Q: What does rev-vdW-DF2 give for Ti(CH3)Cl3 adsorbed on Si-terminated C54-TiSi2(111) precovered with 17.6 H per nm² (1.36 nm² cell) (remark: the surface itself rearranges; the layer rearranges into a higher form than its reference, and a lower one may exist; it may split as it lands; the layer has a lower arrangement that the search missed; the search may have missed a lower arrangement of the layer; may include a further rebuilding of the surface)?
A: The longest intra-adsorbate Ti-Cl bond length is 2.43 Å.